Simulation summary

According to MACE-MPA-0 (machine-learned potential), Cu2 Pd1 Te6 (P-31m) (+1% equibiaxial strain in (0001)) has an elastic strain energy of 1.326 meV/atom and an average in-plane stress (tensile positive) of 0.868 GPa.
At the GGA-PBEsol level, a 2D sheet of ordered BiOCl0.5Br0.5 (biaxial strain ε_∥ = -2%) shows an elastic strain energy of 8.786 meV/atom and a mean normal membrane stress (tension positive) of -2.860 N/m.
According to r²SCAN, Au1 Cu1 O1 (P21/m) (+1% equibiaxial strain in (100)) has an elastic strain energy of 0.333 meV/atom and an average in-plane stress (tensile positive) of 0.444 GPa.
According to MACE-MPA-0 (machine-learned potential), Co7Pd (P-6m2) (+0.5% biaxial strain in the (10-10) plane) has an elastic strain energy of 0.622 meV/atom and an average in-plane stress (tensile positive) of 1.714 GPa.
At the MACE-MPA-0 (machine-learned potential) level, As2 Cu1 U1 (P4/nmm) ((001)-plane biaxial strain: +1.5%, cell clamped out of plane) shows an elastic strain energy of 5.714 meV/atom and an average in-plane stress (tensile positive) of 3.141 GPa.
According to CHGNet 0.3.0+D3(BJ) (machine-learned potential), ordered Cs0.5K0.5InF3 (R3) (+1.6% equibiaxial strain in (10-10)) has an elastic strain energy of -2.440 meV/atom and an average in-plane stress (tensile positive) of 0.098 GPa.
At the MACE-MPA-0 (machine-learned potential) level, Hg3 S1 Se5 Zn3 (P3m1) (+1.2% equibiaxial strain in (0001)) shows an elastic strain energy of 2.030 meV/atom and an average in-plane stress (tensile positive) of 1.008 GPa.
At the r2SCAN+SOC level, Cl1 O3 Rb1 U1 (P21/m) (+3% uniaxial deformation along [100], cell otherwise fixed) shows an elastic strain energy of 2.874 meV/atom and a uniaxial stress (tension positive) of 1.388 GPa.
At the r2SCAN+rVV10 level, rock-salt GaN (Fm-3m) (-1.5% biaxial strain in the (110) plane) shows an elastic strain energy of 7.838 meV/atom and an average in-plane stress (tensile positive) of -9.189 GPa.
At the EAM (force field) level, Co4 Mo1 Pt1 (F-43m) ((001)-plane biaxial strain: +3%, cell clamped out of plane) shows an elastic strain energy of 29.30 meV/atom and an average in-plane stress (tensile positive) of 11.59 GPa.
At the GGA-PBEsol level, 2H-Ge (strained +1.5% in shear between [0001] and [1-100]) shows an elastic strain energy of 0.589 meV/atom and a shear stress τ of 0.559 GPa.
At the r²SCAN level, ordered Cu2GeTe0.5S0.5Se2 (Cm) (-3% equibiaxial strain in (010)) shows an elastic strain energy of 16.11 meV/atom and an average in-plane stress (tensile positive) of -3.845 GPa.
At the r2SCAN+D3(BJ) level, Pt2 S6 Zr1 (C2/m) (uniaxial [010] strain of -1%) shows an elastic strain energy of 1.075 meV/atom and a uniaxial stress (tension positive) of -1.684 GPa.
At the GGA-PBEsol level, Na1 Nb1 O3 (P4mm) (strained +5.4% in shear between [001] and [110]) shows an elastic strain energy of 5.610 meV/atom and a shear stress τ of 3.081 GPa.
According to MACE-MPA-0 (machine-learned potential), As4 Ga3 In4 Sb3 (R3m) (+1% equibiaxial strain in (0001)) has an elastic strain energy of 1.847 meV/atom and an average in-plane stress (tensile positive) of 0.982 GPa.
According to PET-OMat-S+D3(BJ) (machine-learned potential), C2 Ca1 F6 O6 S2 (R-3) (+2.4% equibiaxial strain in (0001)) has an elastic strain energy of 0.574 meV/atom and an average in-plane stress (tensile positive) of 0.230 GPa.